Simulation summary

## Sc3In3Sn2GeAl3 [P-1]
r2SCAN results
avg. distance from Ge to its 12 NNs: 3.058 Å

## LaOs2Al2B [P4/mmm]
LDA results
formation energy from the elements: -0.51 eV per atom

## MnAu2Ga [Fm-3m], -1.2% uniaxial strain along [110]
PBEsol results
electronic DOS in a window of about ±0.2 eV centered on the Fermi energy: 0.402 states/eV per atom
Fermi velocity averaged over the Fermi surface: 7.829 10⁵ m/s
electron spin polarization in an energy window around EF: -18.67 %
highest spin magnetic moment among all atomic sites: 3.838 μB

## TlPS2Se2 [C2]
B1WC results
theoretical energy gap: 1.83 eV

## tetrapalladium sulfide [P-421c]
mBEEF results
V/N: 14.7 Å^3/atom

## NbAuLi [Cmme], on the lattice of NbAuAg
PBEsol results
remark: without LO-TO splitting
highest-frequency Γ mode without LO–TO splitting: 330 cm⁻¹

## AgCuAl2 [Pmmm]
r2SCAN results
electronic DOS in a window of about ±0.2 eV centered on the Fermi energy: 0.311 states/eV per atom
Fermi velocity averaged over the Fermi surface: 9.546 10⁵ m/s

## ErPtBi [F-43m], biaxially strained by +2% in the (001) plane
WC results
remark: doubtful: the run may have ended in a false, metastable or unconverged electronic or spin state
electronic DOS in a window of about ±0.2 eV centered on the Fermi energy: 6.112 states/eV per atom
Fermi velocity averaged over the Fermi surface: 0.374 10⁵ m/s
electron spin polarization in an energy window around EF: -94.25 %
highest spin magnetic moment among all atomic sites: 2.562 μB

## Ni6Ge2Si [P-62m], biaxially strained by +1% in the (0001) plane
PBEsol results
electrical resistivity at 300 K: 15.2 micro-ohm cm

## ZrRhBi [F-43m]
PBEsol+SOC results
remark: without LO-TO splitting
highest-frequency Γ mode without LO–TO splitting: 195 cm⁻¹

## AuCuAl2Te4 [I-42m]
v2-sregTM results
electron band mass: 0.11 mₑ

## Y3Cd2Ag [P4/mmm]
PBEsol results
electronic DOS in a window of about ±0.2 eV centered on the Fermi energy: 1.002 states/eV per atom
isotropic shear modulus μ (Hill approximation): 28.69 GPa
VRH Young's modulus: 75.35 GPa
elastic constant C11: 91.07 GPa
elastic constant C12: 53.96 GPa
elastic constant C13: 56.86 GPa

## rutile tin dioxide, at p = 10 GPa
PBEsol results
(V − V0)/V0: -4.627 %

## MgGe4O9 [C2]
HSE06 results
theoretical direct gap Eg,dir: 4.890 eV

## MgCdGe2As4 [I-4], -1% uniaxial strain along [100]
PBE0 results
theoretical energy gap: 1.69 eV

## TeSe3O8 [Pm]
SCAN+rVV10 results
formation energy from the elements: -0.91 eV per atom

## cuprous oxide [Fm-3m]
HSE06 results
lowest Γ-point phonon frequency excluding acoustic modes (imaginary reported as negative): -347.0 cm⁻¹

## Ca2ZnAuN [P4/mmm]
PBEsol results
resistivity–mean free path product in the basal plane: 13.42 10⁻¹⁶ Ω m²
c-axis resistivity–mean free path product: 9.804 10⁻¹⁶ Ω m²
VRH Poisson's ratio: 0.270
longitudinal sound speed in the polycrystalline material: 4.398 km/s
shear sound speed (polycrystalline): 2.470 km/s
Debye characteristic temperature from elastic data: 309.8 K

## Ag2CdSiSe4 [I-42m], +0.5% uniaxial strain along [001]
PBEsol results
V/N: 25.0 Å^3/atom

## In5P2As3 [Cm], at p = 1.5 GPa
r²SCAN+D3(BJ)-ATM results
V/N: 26.5 Å^3/atom

## Ti2S3Te [Pmn21]
HSE06 results
theoretical energy gap: 0.00 eV

## CrRu [Pm-3m]
PBEsol+DMFT results
theoretical energy gap: 0.00 eV

## ZrNb [P4/nmm]
HSE06 results
formation energy from the elements: 0.07 eV per atom

## NbWSiC3 [P3m1]
r2SCAN results
unit-cell parameter a: 3.185 Å
lattice constant c: 8.471 Å
crystal density: 7.604 g cm⁻³
average nearest-neighbour interatomic distance: 1.978 Å